First-principles data

## Ga2NAs (P3m1), +0.5% biaxial strain in the (11-20) plane
DFT (LDA) results
ΔE vs. the undeformed cell: 0.255 meV/atom
average in-plane stress (tensile positive): 0.842 GPa

## MgGa2GeN4 (I-42m), uniaxial strain ε = -1% along [001]
BEEF-vdW results
ΔE vs. the undeformed cell: 0.481 meV/atom
uniaxial stress (tension positive): -1.229 GPa

## CsClF6 (R-3m), uniaxially strained by +2% along [11-20], zero transverse strain
r²SCAN+rVV10 results
ΔE vs. the undeformed cell: 0.557 meV/atom
uniaxial stress (tension positive): 0.518 GPa

## SrGa4O7 (C2/c), -0.8% uniaxial strain along [001]
DFT-PBEsol results
ΔE vs. the undeformed cell: 0.388 meV/atom
uniaxial stress (tension positive): -1.089 GPa

## Ta4Au (Fmmm), -3% biaxial strain in the (010) plane, other dimensions held
EAM (force field) results
remark: doubtful: it relaxed to a cell whose proportions differ from the given one's by over 8%
ΔE vs. the undeformed cell: 41.90 meV/atom
average in-plane stress (tensile positive): -13.24 GPa

## Ge6SSeTe4 (P3m1), (0001) in-plane biaxial strain of -3%, no out-of-plane cell relaxation
rVV10 results
ΔE vs. the undeformed cell: 17.99 meV/atom
average in-plane stress (tensile positive): -3.767 GPa

## hexagonal GaS, uniaxially strained by +2.25% along [0001], zero transverse strain
r²SCAN+D4 results
ΔE vs. the undeformed cell: 1.234 meV/atom
uniaxial stress (tension positive): 0.764 GPa

## Pb2CdSnSe4 (R3m), uniaxial strain ε = -0.8% along [0001]
DFT-r2SCAN results
ΔE vs. the undeformed cell: 0.293 meV/atom
uniaxial stress (tension positive): -0.418 GPa

## Be3ZnS2Se2 (R3m), (0001)-plane biaxial strain: -1.5%
DFT-r2SCAN results
ΔE vs. the undeformed cell: 4.472 meV/atom
average in-plane stress (tensile positive): -2.861 GPa

## ordered Hg0.25Cd0.75O (Pmmm), uniaxial strain ε = +3% along [010]
DFT-PBEsol results
ΔE vs. the undeformed cell: 3.078 meV/atom
uniaxial stress (tension positive): 2.609 GPa

## Mg2ZnO3 (P4/nmm), uniaxial strain ε = -1.5% along [100]
PET-OMat-S (machine-learned potential) results
ΔE vs. the undeformed cell: 1.820 meV/atom
uniaxial stress (tension positive): -3.976 GPa

## NbAs2 (C2/m), (001)-plane biaxial strain: +0.5%
r²SCANh+SOC results
ΔE vs. the undeformed cell: 0.836 meV/atom
average in-plane stress (tensile positive): 1.484 GPa